Calculated properties

Q: What does r²SCAN+rVV10 give for Bi on Se's site in free-standing monolayer 2H-MoSe2 (remark: not checked against measurements)?
A: The neutral formation energy referenced to solid Bi and solid Se is 2.30 eV.

Q: What does LDA give for a rutile TiO<sub>2</sub> supercell (8 formula units) with 1 Ge substituting for Ti ((001) layer biaxially strained by +2%, C2/m space group) (remark: not checked against measurements)?
A: The strain energy relative to the unstrained cell is 27.7 meV per formula unit and the average in-plane stress (tensile positive) is 7.0 GPa.

Q: What does optB88-vdW//r²SCAN+rVV10 give for the reaction Hf(NMe2)4 → C8H23HfN4* + H* (by C-H scission; Hf(NMe2)4 = tetrakis(dimethylamido)hafnium) at a full inhibitor layer of butanal (bound by butanal → C4H7O* + ½ H2; 5.9 per nm²), less one molecule per cell, on clean molybdenum (110) surface (1.54 nm² of surface per supercell) (remark: not checked against measurements)?
A: The TS energy relative to separated reactants is 1.28 eV, the barrier height measured from the adsorbed state is 2.22 eV and the ΔE‡ shift of the TS level by the inhibitor (inhibited − uninhibited, best site on each) is 4.06 eV.

Task: estimate the r²SCAN+rVV10 + harmonic transition-state theory on rescaled r²SCAN geometries and vibrations result for S<sub>i</sub> migration in titanium nitride (TiN) (#225) (at rest S takes a site of N and pushes that atom out, under 1 bar of S2, as if the solution stayed dilute and no compound formed) (remark: not checked against measurements; the small cell strains the interstitial, raising its energy; the small cell strains the saddle, raising its energy).
Answer: log10 permeability in atoms/(m·s) at 100 °C -112.8, log10 permeability in atoms/(m·s) at 400 °C -54.6 and log10 permeability in atoms/(m·s) at 800 °C -27.6

Q: What does HSE06 give for O in an interstitial position in 2H-aluminum nitride (charge -1, spin 1/2, about Cs symmetry, nucleus: Al with 4 N at 1.84 to 1.89 Å, 3.68 Å from the atom with the most spin, mean of 2 alike) (remark: this charge is never the stable one; the isotropic part lacks core polarization)?
A: The smallest-magnitude principal component of A(²⁷Al) is 0.13 MHz, the intermediate-magnitude principal component of A(²⁷Al) is 0.70 MHz and the largest-magnitude principal component of A(²⁷Al) is 3.55 MHz.

Task: estimate the scalar-relativistic ωB97M-V result for a two-atom system of uncharged Ne and Nb in free space (energies in the center-of-mass system, collision at zero impact parameter, lowest state found) (remark: not checked against measurements).
Answer: apsis of the collision at 1000 eV 0.4706 Å and apsis of the collision at 3000 eV 0.3072 Å

Q: What does r2SCAN give for an In atom (bonded to 6 O; 2.61 Å from the defect) at interstitial H (charge -1; as a hydroxyl; nearest metals Zn at 2.0 Å, Zn at 2.2 Å, Zn at 2.6 Å, In at 2.6 Å and Zn at 2.7 Å) in amorphous ternary oxide containing indium and zinc in a mole ratio of 1 to 3 (remark: not checked against measurements; a learned potential made the glass; it may ionize in a larger cell; metals trap two of the electrons, and in HSE06 such forms are almost never as stable as charge +1; without the cell's charged background, about 0.2 eV higher per unit of positive charge; with the core hole its sign may differ)?
A: The In 1s binding energy shift without final-state effects, relative to the In average in the defect-free film is 0.19 eV and the In 1s binding energy shift in the initial-state approximation, relative to the same atom without the defect is -0.10 eV.

Q: What does LAK on r²SCAN geometries give for an O atom (bonded to 1 In and 3 Zn; 3.36 Å from the defect) at an O vacancy (charge +2; the missing O was bonded to 3 In and 2 Zn; nearest metals In at 2.5 Å, In at 2.5 Å, Zn at 2.5 Å, In at 2.6 Å and Zn at 2.7 Å) in amorphous ternary oxide containing indium and zinc in a mole ratio of 1 to 5 (remark: such values missed their lab check; a learned potential made the glass; the sign means little, as η is near 1)?
A: The ¹⁷O quadrupole coupling constant (C_Q) is 1.29 MHz.

Task: estimate the r2SCAN result for a Cl-for-C substitution in 4H-silicon carbide (C_h site, net magnetic moment 1 μB when the charge is 0 and 0 μB when it is -1) (remark: the carrier changes its orbital on the way; such barriers missed their lab check, and real ones can be far lower).
Answer: ΔE<sub>b</sub> for electron capture, q = 0 (classical, from potential energy curves along the configuration coordinate) 0.04 eV, ΔE<sub>b</sub> for e⁻ capture (Marcus), initial charge state 0 0.04 eV and Marcus hole-capture barrier, q = -1 2.06 eV

Task: estimate the r2SCAN result for an O atom (bonded to 1 In, 1 Ga and 1 Zn; 2.77 Å from the defect) at an O vacancy holding one H (charge +1; as H on metal; the missing O was bonded to 2 Ga and 1 Zn; nearest metals Ga at 1.7 Å, Zn at 1.8 Å, Ga at 2.1 Å, Zn at 3.6 Å and In at 3.6 Å) in non-crystalline InGaZnO<sub>4</sub> formed by cooling at 3 kelvin per picosecond (remark: not checked against measurements; a learned potential made the glass; includes a lasting rearrangement of the glass; without the cell's charged background, about 0.2 eV higher per unit of positive charge; with the core hole its sign may differ).
Answer: O 1s binding energy shift without final-state effects, relative to the O average in the defect-free film -0.24 eV and O 1s binding energy shift in the initial-state approximation, relative to the same atom without the defect -0.01 eV

Task: estimate the CCSD(T)//ωB97X-D3(BJ) result for the gas-phase dissociative ionization e⁻ + EtCOOH → CH3CH2CO⁺ + OH + 2 e⁻ (parent molecule: propionic acid).
Answer: 0 K thermochemical limit for the reaction 11.38 eV

Q: What does HSE06 give for an O vacancy in amorphous In-Ga-Zn oxide (In:Ga:Zn = 3:1:1) (168-atom sample no. 7) (remark: a learned potential made the glass; not checked against measurements; the RPA puts such levels lower in energy)?
A: The thermodynamic (+2/0) level measured downwards from the conduction band minimum, with the site optimized separately for each charge state is -0.37 eV.